Simulation summary

aqueous [Al(C3H6NO3)(H2O)4]²⁺, octahedral, singlet, ligand bound by 1 amine N and 1 carboxyl O, protonated at alcohol O; ligand, in any protonation state: L-serinate; B3LYP-D4/C-PCM with 12 explicit outer waters; mean bond length from Al to the ligand's carboxyl O: 1.896 Å; mean bond length from Al to the ligand's amine N: 2.034 Å; mean bond length from Al to water: 1.904 Å; number of hydrogen bonds donated to the outer waters: 8; number of hydrogen bonds accepted from the outer waters: 2
aqueous-phase [Al(C2HO4)(H2O)4]2+, octahedral, singlet, ligand bound by 2 carboxyl O, protonated at carboxyl O; ligand, in any protonation state: oxalate; B3LYP-D4/C-PCM with 12 explicit outer waters; mean bond length from Al to the ligand's carboxyl O: 1.946 Å; mean bond length from Al to water: 1.889 Å; number of hydrogen bonds donated to the outer waters: 9; number of hydrogen bonds accepted from the outer waters: 2